Calculated properties

Crystal & Space group & Theory & Remark & ω$_{max}$(Γ) [cm⁻¹] \\
\hline
monoclinic Sc(SCN)S & P2$_1$/m, no. 11 & r2SCAN+rVV10 & without LO-TO splitting & 1990 \\
orthorhombic rubidium tin bromide RbSnBr$_3$ & Imma, no. 74 & r2SCAN+rVV10 & without LO-TO splitting & 154 \\